First-principles data

r²SCAN gives the B_i (q = 0) defect in Ag7Cu2 (No. 12) (supercell size: 36 atoms) a largest displacement magnitude among host-lattice atoms of 0.404 Å. LDA predicts that a RbScS2(11-20) slab (No. 166) (7.6 Å thick layer) has a calculated energy gap of 1.99 eV. HSE06+D3(BJ) gives an atomically thin sheet of CuAsSe2 (No. 62) (number of layers: 2) an electron affinity of 4.43 eV. HSE06 predicts that the (110) surface of Y4IrAg3 (P4/mmm) (9.9 Å film) has a calculated energy gap of 0.00 eV. optPBE-vdW gives the O_C defect in CV2 (No. 164) (1 in every 9 substituted) a density of states within about 0.4 eV of the Fermi energy of 0.600 states/eV per atom. PET-OMat-S (machine-learned potential) predicts that the Bi_Si defect (site 1 of 2) in ordered Mg0.5Zn1.5RhSi (No. 156) (1 in every 8 substituted) has an energy of substitution of 1.99 eV. PBEsol+D3 predicts that the B_i (q = 0) defect in CsZn2BO3Cl2 (No. 155) (36-atom host supercell, chemical potentials taken from the elemental phases) (remark: doubtful: it includes the strain energy of another functional's geometry) has a defect formation energy of 3.18 eV. r2SCAN+D3(BJ) predicts that the Ga_Ti defect (site 1 of 3) in Li4Ti5O12 (No. 15) (1 in every 10 substituted) has a net spin magnetisation per cell of 1 μ_B and a largest local spin magnetic moment μ_spin of 0.757 μ_B. DD-r2SCANH gives the H_i (q = 0) defect in Cs2HfBrI5 (No. 107) (supercell size: 36 atoms) (remark: doubtful) a net spin magnetisation per cell of 1 μ_B. HSE06 gives a Mg3Y2Au4(10-10) slab (No. 164) (8.2 Å thick layer) (remark: doubtful: the cells may differ in a second way, such as a distortion that only some of them made, so their differences needn't come from the stated change) a density of states within about 0.2 eV of the Fermi energy of 0.479 states/eV per atom. LDA predicts that the (10-10) surface of V2Mo3Cr4 (P-3m1) (14.5 Å film) has a work function φ of 4.30 eV. vdW-DF-cx gives the Va_Ba (q = 0) defect (3-fold site) in Ba2SrAg (No. 160) (supercell size: 28 atoms) a density of states within about 0.4 eV of the Fermi energy of 0.892 states/eV per atom. PBEsol predicts that a CoNi2Al4(1 0 0) slab (No. 12) (8.7 Å thick layer) has a calculated energy gap of 0.00 eV. BEEF-vdW gives a neutral Ir-on-Al antisite in Y3IrAl3SnGe (P3) (27-atom cell) a density of states within about 0.4 eV of the Fermi energy of 0.366 states/eV per atom. PET-OMat-S+D3(BJ) (machine-learned potential) predicts that the Hg_Cd (q = 0) defect (site 3 of 5) in Cd5Hg2Se7 (No. 1) (28-atom host supercell, chemical potentials taken from the elemental phases) has a defect formation energy of 0.82 eV. HSE06+D3(BJ) gives the S_Te (q = 0) defect (site 1 of 3) in ordered InTe0.375Se0.5S0.125 (No. 6) (supercell size: 32 atoms) a calculated width of the largest electronic gap close to EF of 1.036 eV and a calculated energy of the lowest unoccupied state relative to the highest occupied state of 1.036 eV.